adsorbate-free TiN(100), ordered monolayer of the phosphonic acid C8H19O3P (R-PO(OH)2 → RPO3H* + ½ H2, R = octyl), surface density 4.48 molecules per nm², 2 in each cell
functional: rev-vdW-DF2
remark: not checked against measurements
per-molecule reaction energy ΔE<sub>r</sub> (from the uncoated surface and gaseous reactant, ΔE<sub>r</sub> < 0 favorable): -3.65 eV
reaction energy per unit area relative to the uncoated surface and gas-phase molecules (negative = favorable): -16.3 eV/nm²
work function of the unfunctionalized surface: 3.19 eV

HfCp(NMe2)3 adsorbed on Si(111), with one H on each top Si atom, adsorbed as the whole molecule, 0.87 per square nanometre
functional: r2SCAN+rVV10
net QTAIM charge of the adsorbate: 0.00 e
vacuum energy level shift on adsorption: -0.17 eV

wurtzite GaN with Ca on 25% of the cation sites and Ta on 12.5% of the cation sites, stress-free, one quasi-random Ga30Ca12Ta6N48 cell, single domain
functional: DFT (PBEsol)
remark: the same calculation in r2SCAN+rVV10 missed its lab check
piezoelectric modulus d<sub>31</sub>: -4.2 pm/V
piezoelectric modulus d<sub>15</sub>: -8.6 pm/V

CH<sub>2</sub>CHCHCH* dissociation to CH<sub>2</sub>CHCCH* + H* at the (10-15) surface of ruthenium
functional: optB88-vdW//rev-vdW-DF2
remark: the same calculation in rev-vdW-DF2 missed its lab check
transition-state energy relative to the adsorbed reactant: 0.40 eV

isolated Y⁰–Ba⁰ atom pair, for the lowest state found, signed by the polarity of the barium end
functional: scalar-relativistic r2SCAN
net electric dipole at a pair distance of 0.8 Å: 0.80 D
net electric dipole at a pair distance of 0.9 Å: 2.58 D
net electric dipole at a pair distance of 1 Å: 3.21 D
net electric dipole at a pair distance of 1.1 Å: 3.21 D
net electric dipole at a pair distance of 1.2 Å: 1.87 D
net electric dipole at a pair distance of 1.3 Å: 0.72 D

fluorinated α-Al2O3(0001), with 5.1 terminal F and 5.1 bridging F per nm², surface Al atom (bonded to 2 F and 2 O; 1.6 Å below the surface's top heavy atom; one of 7 alike)
functional: PBEsol ΔSCF on r2SCAN+rVV10 geometries
remark: its lab check passed, but had no case like this
XPS chemical shift of Al 2p3/2 from the substrate component: 0.20 eV

Al7BN8 (space group Cm), Sb on Al's site, an ordered alloy, on the 4b site with 4 N neighbours at a mean 1.90 Å
functional: r2SCAN with HSE06 band edges
remark: a charge may not be stable; the carriers may be the host's own; the host's gap may be too narrow
charge-state transition level (3−/2−) referenced to the VBM: 5.07 eV
charge-state transition level (3−/2−) under the CBM: 0.02 eV

Al<sub>2</sub>O<sub>3</sub>-covered, arsenic-terminated In<sub>0.5</sub>Ga<sub>0.5</sub>As(001), O on As's site with added H (charge +2; 3.0 Å into the In0.5Ga0.5As from the interface; nearest its centre are H at 0.5 Å, O at 0.5 Å and Ga at 2.1 Å) in a stack
functional: PBEsol on HSE06 geometries
remark: atoms' shifts narrowly missed their lab check; one small model of the interface; the alloy is an ordered stand-in
initial-state As 3d binding energy shift due to the defect, for a single atom 4.5 Å from the defect centre: 0.33 eV
initial-state As 3d binding energy shift due to the defect, for a single atom 4.6 Å from the defect centre: 0.45 eV
initial-state As 3d binding energy shift due to the defect, for a single atom 4.7 Å from the defect centre: 0.43 eV

Co + H dissociation channel of the isolated CoH molecule
functional: B2GP-PLYP-D3(BJ)//ωB97X-D3(BJ)
remark: not checked against measurements; the double hybrid and the other functionals disagree; spin-contaminated; an electronic state is unsure
BDE(0 K): 1.84 eV

gas-phase reaction BiH2(NEt2) → BiH3 + EtN=CHMe
functional: CCSD(T)//PBE0-D3(BJ)
remark: not checked against measurements
ΔH<sub>rxn</sub> at 298 K: 43.4 kJ/mol

LuNiP (space group P63/mmc), r2SCAN structure
functional: r2SCAN + spin-orbit coupling + Boltzmann transport with a constant relaxation time
remark: the same calculation in r2SCAN missed its lab check on Hall coefficients for a constant mean free path
ordinary Hall coefficient for B ∥ a and ω<sub>cτ</sub> ≪ 1 at 295 K (R<sub>H</sub> < 0 for electrons): -1.56 ×10⁻¹⁰ m³/C
low-field ordinary R<sub>H</sub> (295 K, H ∥ c): 8.31 ×10⁻¹⁰ m³/C
orientationally averaged weak-field ordinary Hall coefficient at 295 K: 1.73 ×10⁻¹⁰ m³/C

acetic acid (HAc) on a bare (10-10)-oriented GaN substrate, coverage 1.01 per nm², reacted: split into C2H3O2 (on Ga) and H (on N), 1 O-H bond opened
functional: ωB97M-V//r2SCAN+rVV10
remark: not checked against measurements; other products may be lower
reactive adsorption energy from the gas (negative if exothermic): -3.76 eV